DFT results

Hf-Rh compound Hf$_{2}$Rh (No. 139) | r²SCAN | V/N: 18.5 Å³ per atom